Simulation summary

| Compound | Space group | System | Functional | Remark | Result |
|---|---|---|---|---|---|
| gas-phase dissociative ionization e⁻ + Fe(CO)4(SMe2) → Fe(CO)3(SMe2) + CO⁺ + 2 e⁻ | - | - | PBE0-D3(BJ)//ωB97X-D3(BJ) | not checked against measurements; the double hybrid and the other functionals disagree; a ground state's spin is unsure | thermodynamic threshold energy at 0 K 15.32 eV |
| adsorbed H2O on Ru(0001) | - | - | detailed balance with unit sticking on rev-vdW-DF2 | this method missed its lab check on binding energies | desorption rate constant at 200 °C, log10(k/s⁻¹) 9.0; desorption rate constant at 300 °C, log10(k/s⁻¹) 9.9; desorption rate constant at 400 °C, log10(k/s⁻¹) 10.6 |
| splitting of an adsorbed SiC species into atomic C and atomic Si, both adsorbed on Mo(110) | - | - | rev-vdW-DF2 | not checked against measurements | surface reaction energy ΔE, each adsorbate in its own cell -0.35 eV |
| Ti-substituted Pca2₁ HfO2, 18.8% of cation sites | - | stress-free, one quasi-random Hf26Ti6O64 cell, uniform polarization reversal through the tetragonal structure | r2SCAN+rVV10 | not checked against measurements; the tetragonal structure is distorted | polarisation switching barrier 61.5 meV per formula unit; energy of the polarization-reversed state with respect to the starting state, for a fixed dopant arrangement -1.7 meV per formula unit; spontaneous polarisation along c, taken as half the switched charge 53.4 μC cm⁻² |
| dissociative ionization of gaseous AlF(NH2)2 into Al(NH2)2 + F⁺ + 2 e⁻ by electron impact | - | - | r2SCAN-D4//ωB97X-D3(BJ) | not checked against measurements | thermodynamic threshold energy at 0 K 24.26 eV |
| silicon | - | defect pair of H at an interstitial site and substitutional Zn (H_i–Zn_Si), charge 0, spin 1/2, about C1 symmetry, nucleus: Si with 3 Si at 2.32 to 2.35 Å and 1 Zn at 2.39 Å, with the most spin | DD-PBE0 on HSE06 geometries | probably depends on the cell's size | ∫(ρ↑ − ρ↓) dV over the atom's Voronoi cell 0.141 electrons |
| isolated Zr⁰–Sn⁰ atom pair | - | lowest electronic state found, positive if the Sn end is positive | scalar-relativistic r2SCAN | - | electric dipole moment μ(r = 0.3 Å) -1.25 D; electric dipole moment μ(r = 0.35 Å) -3.04 D; electric dipole moment μ(r = 0.4 Å) 0.75 D; electric dipole moment μ(r = 0.45 Å) -1.20 D; electric dipole moment μ(r = 0.5 Å) -3.72 D; electric dipole moment μ(r = 0.6 Å) -4.63 D |
| isolated Na⁰–Tl⁰ atom pair | - | lowest electronic state found, relative to the separate atoms | scalar-relativistic ωB97M-V | not checked against measurements; lacks spin-orbit coupling, which matters here | interatomic potential energy U(r) at r = 1.5 Å 15.41 eV; interatomic potential energy U(r) at r = 1.6 Å 10.70 eV; interatomic potential energy U(r) at r = 1.8 Å 5.302 eV; interatomic potential energy U(r) at r = 2 Å 2.594 eV; interatomic potential energy U(r) at r = 2.2 Å 1.100 eV; interatomic potential energy U(r) at r = 2.4 Å 0.252 eV |
| amorphous hydrogenated silicon carbide (a-SiC:H) containing 42 at.% hydrogen (Si40C44H60 model) | - | reaction Si-C + NH3 → Si-NH2 + H-C of one molecule with one Si-C bond, at one 1.91 Å bond picked for a low transition state and for a low product, with the attacked Si bonded to 1 H and 3 C, and the leaving C to 1 H and 3 Si at angles of 101°, 103° and 131° to the bond | transition-state theory on r2SCAN+rVV10 | not checked against measurements; the glass is a bond-switching model; may be several orders of magnitude too high; no tunnelling or back reaction | log₁₀ k (k in s⁻¹, from the reactant complex, 25 °C) -3.7; log10 of the reaction rate per bond in s⁻¹ at 25 °C, in equilibrium with the gas at 1 bar -12.9 |
| AlCu3 | No. 59 | with the a axis shorter than b | LAK | not checked against measurements | A_FS (sum of spin-up and spin-down) 39.1 Å⁻²; Fermi velocity averaged over the Fermi surface 10.5 ×10⁵ m/s; electronic density of states at the Fermi energy, N(E_F) 0.303 states/(eV atom) |
| gas-phase reaction Si(OCH3)3(CH2CH2CH3) + cyclo[OSiH2OSiH2OSiH2] → Si(OCH3)2(CH2CH2CH3)(OSiH2OSiH2OSiH2OCH3) | - | second reactant: a molecular model of a siloxane ring of three Si; surface modeled: silica | transition-state theory with Eckart tunneling on ωB97M-V//ωB97X-D3(BJ) | not checked against measurements; a lower saddle may exist | log₁₀ of the second-order rate constant (cm³ molecule⁻¹ s⁻¹) in the infinite-pressure limit at 100 °C -22.8; log₁₀ of the second-order rate constant (cm³ molecule⁻¹ s⁻¹) in the infinite-pressure limit at 200 °C -21.6; log₁₀ of the second-order rate constant (cm³ molecule⁻¹ s⁻¹) in the infinite-pressure limit at 300 °C -20.7; log₁₀ of the second-order rate constant (cm³ molecule⁻¹ s⁻¹) in the infinite-pressure limit at 400 °C -20.1 |
| amorphous HfO2 with 6.7×10¹⁴ OH/cm² | - | reaction Hf(NMe2)4 → HfC8H24N4(H)* (in which the surface's O-H bond parts, with what it took from the surface in brackets; Hf(NMe2)4 = tetrakis(dimethylamido)hafnium) at a full inhibitor layer of benzenethiol (bound by PhSH + OH* → C6H5S* + H2O; 4.2 per nm²), 1.19 nm² cell | r2SCAN+rVV10 | not checked against measurements; an unconfirmed saddle; one patch of a glass that a learned potential made; other bonds change too | E_TS relative to the separated reactants 1.59 eV; activation barrier relative to the adsorbed state 2.34 eV; transition-state energy difference between the inhibited and uninhibited surfaces (inhibited − uninhibited, each at its best site) 4.04 eV |